* SnSeTe, two-dimensional (2D) nanosheet, parallel-stacked bilayer, Te on top of Te: PBE+D3(BJ) mean density of states in a window of roughly ±0.2 eV centred on E$_F$ 0.317 states/eV per atom, binding energy per unit area between the two layers 0.403 J/m²
* NbSeTe, two-dimensional (2D) nanosheet, bilayer, 180° twist, Se on top of Te: PBE+D3(BJ) mean density of states in a window of roughly ±0.2 eV centred on E$_F$ 1.031 states/eV per atom, binding energy per unit area between the two layers 0.410 J/m²
* HfSTe, sheet: LDA mean density of states in a window of roughly ±0.2 eV centred on E$_F$ 0.246 states/eV per atom
* VTe$_2$, two-dimensional (2D) nanosheet, bilayer, 180° twist, Te on top of V: LDA (remark: doubtful) mean density of states in a window of roughly ±0.2 eV centred on E$_F$ 0.566 states/eV per atom, near-E$_F$ spin polarization -10.15 %
* TaSe$_2$, two-dimensional (2D) nanosheet, 180°-twisted bilayer with Se in the hollow position: LDA mean density of states in a window of roughly ±0.2 eV centred on E$_F$ 0.792 states/eV per atom
* NbS$_2$, two-dimensional (2D) nanosheet, parallel-stacked bilayer, S on top of S: PBEsol mean density of states in a window of roughly ±0.2 eV centred on E$_F$ 0.831 states/eV per atom
* NbSe2, sheet, two layers, parallel, Se over Se: LDA mean density of states in a window of roughly ±0.2 eV centred on E$_F$ 0.894 states/eV per atom
* TaS$_2$, two-dimensional (2D) nanosheet, bilayer, 180° twist, S on top of S: LDA mean density of states in a window of roughly ±0.2 eV centred on E$_F$ 0.736 states/eV per atom, binding energy per unit area between the two layers 0.123 J/m²
* FeBr$_2$, two-dimensional (2D) nanosheet, bilayer, parallel stacking, Br over Fe: PBE mean density of states in a window of roughly ±0.2 eV centred on E$_F$ 0.864 states/eV per atom, near-E$_F$ spin polarization -100 %, maximum local spin moment 3.385 μB
* GeSb$_2$S$_4$, two-dimensional (2D) nanosheet, two stacked monolayers, same orientation, sulfur above deeper-lying sulfur: LDA mean density of states in a window of roughly ±0.2 eV centred on E$_F$ 0.101 states/eV per atom, binding energy per unit area between the two layers 0.307 J/m²
* VAsBr, two-dimensional (2D) nanosheet, bilayer, parallel stacking, As over Br: LDA mean density of states in a window of roughly ±0.2 eV centred on E$_F$ 0.987 states/eV per atom, near-E$_F$ spin polarization -17.28 %, maximum local spin moment 0.496 μB
* Ge2P2Te, sheet: r2SCAN+D3(BJ) mean density of states in a window of roughly ±0.2 eV centred on E$_F$ 0.354 states/eV per atom
* VSSe, two-dimensional (2D) nanosheet: revPBE (remark: doubtful) mean density of states in a window of roughly ±0.2 eV centred on E$_F$ 0.865 states/eV per atom
* HfSeTe, sheet, two layers, parallel, Te over Hf: optB88-vdW mean density of states in a window of roughly ±0.2 eV centred on E$_F$ 0.211 states/eV per atom
* Cr2S2Se, sheet, two layers, parallel, S over a deeper S: LDA mean density of states in a window of roughly ±0.2 eV centred on E$_F$ 0.762 states/eV per atom, near-E$_F$ spin polarization 23.39 %, maximum local spin moment 1.890 μB
* MnS$_2$, two-dimensional (2D) nanosheet, parallel-stacked bilayer, S on top of S: LDA mean density of states in a window of roughly ±0.2 eV centred on E$_F$ 0.491 states/eV per atom, near-E$_F$ spin polarization -20.77 %, maximum local spin moment 2.622 μB
* FeI$_2$, two-dimensional (2D) nanosheet, parallel-stacked bilayer, I on top of I: rev-vdW-DF2 mean density of states in a window of roughly ±0.2 eV centred on E$_F$ 1.103 states/eV per atom, near-E$_F$ spin polarization -96.58 %, maximum local spin moment 3.360 μB, binding energy per unit area between the two layers 0.161 J/m²
* TiSeTe, sheet: LDA mean density of states in a window of roughly ±0.2 eV centred on E$_F$ 0.455 states/eV per atom
* HgGeSe2, sheet, two layers, turned 180°, Se over Hg: PBEsol mean density of states in a window of roughly ±0.2 eV centred on E$_F$ 0.173 states/eV per atom
* In$_2$Te$_3$, two-dimensional (2D) nanosheet, two stacked monolayers, same orientation, tellurium above deeper-lying tellurium: rVV10 mean density of states in a window of roughly ±0.2 eV centred on E$_F$ 0.382 states/eV per atom
* VTeSe, two-dimensional (2D) nanosheet, bilayer, 180° twist, Se on top of V: PBE (remark: doubtful) mean density of states in a window of roughly ±0.2 eV centred on E$_F$ 0.354 states/eV per atom, near-E$_F$ spin polarization -23.75 %
* YCl, sheet: PBE mean density of states in a window of roughly ±0.2 eV centred on E$_F$ 1.577 states/eV per atom
* CdSiSeTe2, sheet: PBEsol (remark: doubtful) mean density of states in a window of roughly ±0.2 eV centred on E$_F$ 0.366 states/eV per atom
* GaSb, two-dimensional (2D) nanosheet: r2SCAN+D3(BJ) mean density of states in a window of roughly ±0.2 eV centred on E$_F$ 0.385 states/eV per atom